Simulation summary

We ran r²SCAN on LiTaO3 (lithium metatantalate) (R3c) (LiNbO3-type, equibiaxial tensile strain in the (0001) plane, relaxed along the plane normal) and found that its stiffness of the softest long-wavelength acoustic mode at 4% biaxial strain is 68.3 GPa and its stiffness of the softest long-wavelength acoustic mode at 6% biaxial strain is 13.7 GPa.

When TiN (titanium(III) nitride) (Fm-3m) (under uniaxial strain perpendicular to (111), in-plane lattice parameters fixed) is calculated with r²SCAN (remark: past the first instability in r2SCAN), the effective elastic modulus of the slowest sound wave at tensile strain ε = 12% is 79.7 GPa.

We ran r²SCAN on NbP (niobium monophosphide) (I4_1md) (NbAs structure, under uniaxial tensile stress along [001]) and found that its effective elastic modulus of the slowest sound wave at tensile strain ε = 27.5% is 10.2 GPa.

We ran PBEsol on Ni3Al (Pm-3m) (L12 structure, in shear on (111) along [11-2], other stresses relaxed) and found that its minimum acoustic wave modulus ρv_min² (7% shear strain) is 32.9 GPa and its minimum acoustic wave modulus ρv_min² (10.5% shear strain) is 21.0 GPa.